{"compound": "BaIrAgIn2", "space_group": "I4mm", "system": "-0.5% axial strain in the [110] direction", "method": "r²SCAN", "average DOS within approximately ±0.2 eV of the Fermi level [states/eV per atom]": 0.568, "strain energy per atom [meV/atom]": 0.097, "σ_uniaxial (tensile > 0) [GPa]": -0.198}